Simulation summary

PbCdSe2 (space group R-3m), under an applied pressure of 1 GPa by optB88-vdW -> V/N 26.4 Å³/atom
KLaSn2O6 (space group P4/mmm), +1% uniaxial strain along [001] by PBEsol -> V/N 13.5 Å³/atom